DFT results

formula  system  theory  remark  result
otherwise clean Ge(001)-2×1  reaction CH3* + H* → CH4(g) (recombinative desorption) at neighbouring atoms of two dimers in one row (Ge-CH3 and Ge-H), 2.56 nm² cell  RPBE//r2SCAN+rVV10  r2SCAN+rVV10 missed its lab check on barriers  reaction barrier 2.57 eV; reverse barrier from the adsorbed products 2.27 eV
amorphous-phase Al3O3N  reaction Al-O + NH3 → Al-NH2 + H-O of one molecule with one Al-O bond, cleavage of one typical 1.86 Å bond between the attacked Al (bonded to 5 O, 1 N) and O (bonded to 3 Al, at 129° and 140° to the cleaved bond)  r2SCAN+rVV10  barely checked against measurements; a learned potential made the glass; other bonds change too; probably about 0.2 eV too low, to judge by coupled cluster on molecules; the search is unsure in glasses with a metal  activation energy E_a from the lowest-energy pre-reaction state at the bond 1.26 eV